Simulation summary

DFT-r2SCAN gives the Cl_i defect in titanium(IV) carbide (TiC) (space group Fm-3m) (alternative low-energy site, Cl kicks out a host C atom and occupies its site, coordinated by 6 Ti and 5 C, 0.05 Å from the nearest ideal C position, with host C displaced off-lattice) a shortest Cl-Ti distance of 2.37 Å and a shortest Cl-C distance of 2.88 Å.